## periclase (MgO)
r2SCAN+U results
incompressibility: 167 GPa
experimental value: bulk modulus 160 GPa (periclase, isothermal)

## tetragonal CuAlSnSe₄ (No. 82)
r2SCAN+rVV10 results
incompressibility: 42 GPa